{"formula": "YScSb2", "sg": "P-3m1", "case": "(10-10) surface, 14.5 Å film", "xc": "r2SCAN", "mean NN distance [Å]": 2.965, "geometric slab thickness excluding atomic radii [Å]": 13.27, "shortest interatomic distance [Å]": 2.893}
{"formula": "chalcopyrite cadmium silicon diarsenide", "sg": "I4̄2d", "case": "manganese atom occupying a silicon lattice site (Mn_Si), doped with 25% manganese", "xc": "mBJ", "total spin moment ms of the cell [μ_B]": 3, "maximum spin magnetic moment on a single atom [μ_B]": 3.401}
{"formula": "rhombohedral Sc₄NiCu₂Ga", "sg": "R3̄m", "case": "(112̄0) facet, d_slab = 9.1 Å", "xc": "HSE06", "computed band-gap energy [eV]": 0.0}
{"formula": "Sr2MgNiIn6", "sg": "P-3m1", "xc": "SevenNet-0 (machine-learned potential)", "remark": "without LO-TO splitting", "highest Γ-point phonon frequency [cm⁻¹]": 196}
{"formula": "triclinic InCrBF₆", "sg": "P1", "xc": "r2SCAN", "cell parameter a [Å]": 4.808, "lattice constant b [Å]": 5.526, "unit-cell parameter c [Å]": 5.888}
{"formula": "rhombohedral BeZn₃Se₃S", "sg": "R3m", "xc": "PET-MAD-S 1.6 (machine-learned potential)", "atomic volume [Å³/atom]": 20}
{"formula": "monoclinic BeHg₅Te₆", "sg": "Cm", "case": "(010) facet, d_slab = 20.2 Å", "xc": "SCAN+rVV10", "ionization energy [eV]": 5.0}
{"formula": "cubic TaNi₂Ga", "sg": "Fm3̄m", "case": "(110) facet, d_slab = 6.3 Å", "xc": "r2SCAN", "electron work function [eV]": 4.5}
{"formula": "tetragonal TaCu₂Zn₃", "sg": "P4/mmm", "case": "(110) facet, d_slab = 4.0 Å", "xc": "r2SCAN+SOC", "computed band-gap energy [eV]": 0.0}
{"formula": "tetragonal Mg₂Y₃", "sg": "P4/mmm", "case": "neutral magnesium vacancy (V_Mg) (site 1 of 2), supercell of 40 atoms, under yttrium-rich conditions", "xc": "MS0", "remark": "doubtful: it includes the strain energy of another functional's geometry", "formation energy [eV]": 1.5}
{"formula": "tetragonal CoNiAl", "sg": "I4₁md", "xc": "PBEsol+DMFT", "largest persistent d-electron local moment in the paramagnet [μ_B]": 0.741, "max. d-shell μ_inst [μ_B]": 1.520}
{"formula": "rhombohedral Ti₂FeCoSb₂", "sg": "R3m", "case": "(112̄0) facet, d_slab = 8.2 Å", "xc": "PBEsol+DMFT", "largest persistent d-electron local moment in the paramagnet [μ_B]": 1.411, "max. d-shell μ_inst [μ_B]": 2.081, "ratio of the quasiparticle effective mass to the band mass": 2.054}
{"formula": "La4Pd2Sn5", "sg": "C2/m", "case": "(110) surface, 12.9 Å film", "xc": "PET-OMAD-S (machine-learned potential)", "specific surface energy [J/m²]": 1.0}
{"formula": "hexagonal Zr₃PtPd₂Zn₃", "sg": "P6̄2m", "case": "(101̄0) facet, d_slab = 12.3 Å", "xc": "PBEsol", "electron work function [eV]": 4.0}
{"formula": "monoclinic Y₂IrGe", "sg": "P2₁/m", "xc": "r2SCAN", "computed band-gap energy [eV]": 0.0}
{"formula": "SnSiGe2", "sg": "Pmm2", "case": "neutral Ge vacancy (site 3 of 6), 32-atom cell", "xc": "optPBE-vdW", "remark": "doubtful", "total spin moment ms of the cell [μ_B]": 0.002}
{"formula": "Mg2PtPd3", "sg": "Cmmm", "case": "(010) surface, 12.1 Å film", "xc": "r2SCAN", "specific surface energy [J/m²]": 1.4}
{"formula": "MgScPt4Si2", "sg": "Amm2", "case": "neutral Pt vacancy (site 2 of 2), 24-atom cell, from the pure elements", "xc": "r2SCAN+SOC", "remark": "doubtful: it includes the strain energy of another functional's geometry", "formation energy [eV]": 2.0}
{"formula": "tetragonal BaLaS₂F", "sg": "P4/nmm", "xc": "r2SCAN+SOC", "hole effective mass mh* harmonically averaged over directions [m₀]": 1.520}
{"formula": "HgSnSe", "sg": "P3m1", "case": "(11-20) surface, 10.3 Å film", "xc": "PBEsol", "specific surface energy [J/m²]": 0.3}
{"formula": "triclinic VNi₄Ga", "sg": "P1̄", "xc": "PBEsol+DMFT", "largest persistent d-electron local moment in the paramagnet [μ_B]": 0.301, "max. d-shell μ_inst [μ_B]": 1.914, "ratio of the quasiparticle effective mass to the band mass": 1.440}
{"formula": "orthorhombic Ir₂RhAl₈", "sg": "Immm", "case": "(001) facet, d_slab = 5.7 Å", "xc": "r2SCAN", "density of states N(E) averaged over approximately EF ± 0.2 eV [states/eV per atom]": 0.334}
{"formula": "kesterite Cu2ZnGeS4", "sg": "I-4", "case": "W substituting for Zn, 1 in 4", "xc": "r2SCAN", "substitution energy [eV]": 3.3}
{"formula": "trigonal LuAuAl", "sg": "P31m", "case": "gallium atom occupying an aluminum lattice site (Ga_Al), 1-in-9 replacement", "xc": "r2SCAN", "cell parameter a [Å]": 7.135, "unit-cell parameter c [Å]": 4.038, "⟨d⟩ from the doped site to its 12 NNs [Å]": 3.027, "change in average atomic volume [%]": -0.086}
{"formula": "hexagonal potassium dichloroiodate(I)", "sg": "P6₃/mmc", "case": "(112̄0) facet, d_slab = 10.0 Å", "xc": "HSE06", "ionization energy [eV]": 6.7}
{"formula": "tetragonal FePtCu₂", "sg": "I4̄m2", "case": "(100) facet, d_slab = 7.4 Å", "xc": "HSE06", "remark": "doubtful: it includes the strain energy of another functional's geometry", "specific surface energy [J/m²]": 1.7}
{"formula": "tetragonal Pd₈Ag", "sg": "I4/mmm", "xc": "PET-OMAD-S (machine-learned potential)", "remark": "without LO-TO splitting", "highest Γ-point phonon frequency [cm⁻¹]": 199}
{"formula": "Li2SiO3", "sg": "Cmc21", "case": "Ge substituting for Si, 1 in 6", "xc": "LDA", "remark": "doubtful: it includes the strain energy of another functional's geometry", "substitution energy [eV]": 3.9}
{"formula": "orthorhombic Sc₅AlN₆", "sg": "Cmmm", "case": "(010) facet, d_slab = 13.2 Å", "xc": "r2SCAN", "EA [eV]": 2.9}
{"formula": "monoclinic BiAlTe₃", "sg": "P2₁/m", "case": "(010) facet, d_slab = 12.4 Å", "xc": "r2SCAN+D3(BJ)-ATM", "specific surface energy [J/m²]": 0.2}
{"formula": "Ta4PtNi", "case": "(101) film, about 8 Å thick, with Pd for the outermost Ni", "xc": "HSE06", "computed band-gap energy [eV]": 0.0}
{"formula": "tetragonal Ti₂Ga", "sg": "I4/mmm", "case": "silicon atom occupying a gallium lattice site (Si_Ga), 1-in-9 replacement", "xc": "MACE-MPA-0 (machine-learned potential)", "substitution energy [eV]": -0.5}